Crystal	Symmetry	Case	Theory	Remark	Result
alpha-quartz SiO2	P3221	interstitial Ir, charge +2, spin 1/2, about C1 symmetry, nucleus: O with 2 Si at 1.68 to 1.69 Å and 1 Ir at 2.07 Å, 2.07 Å from the atom with the most spin	DFT-HSE06	-	a_iso(¹⁷O) -4.06 MHz; anisotropic part b of the ¹⁷O hyperfine interaction (A∥ = a_iso + 2b) -1.39 MHz; ¹⁷O quadrupolar coupling constant CQ 6.41 MHz; ηQ 0.22; integrated spin magnetization in the atom's Voronoi volume 0.003 electrons; integrated p spin density inside the atomic PAW sphere 0.002 electrons
diffusion of copper along the Σ3 (111)[1-10] symmetrical tilt grain boundary in face-centered cubic iridium	-	-	DFT-r2SCAN	this method missed its lab check	diffusion activation energy along [1-10], including any defect formation 3.45 eV; diffusion activation energy along [11-2], including any defect formation 3.45 eV; activation energy difference relative to bulk diffusion, along the easiest direction -0.57 eV; activation energy in the easiest direction minus the bulk value, plus the segregation energy -0.79 eV